DFT results

We ran PET-OMat-S (machine-learned potential) on Ga3P2As in Cc (-3% biaxial strain in the (001) plane) and found that its volume per atom is 21 Å³ per atom.

We ran MACE-MPA-0 (machine-learned potential) on GeSiC2 in P3m1 (+3.6% biaxial strain in the (11-20) plane, other dimensions held) and found that its minimum optical phonon frequency ω_min at the Γ point (imaginary modes negative) is 191.4 1/cm.

We ran SevenNet-0 (machine-learned potential) on Al2GaInN4 in Pm and found that its volume per atom is 12 Å³ per atom.

When tetragonal RuSrO3 in I4/mcm is calculated with WC, the magnetization M is 0.4 μB/atom. Experiment gives RuSrO3 (orthorhombic) a saturation moment per atom of 0.28 μB (low temperature).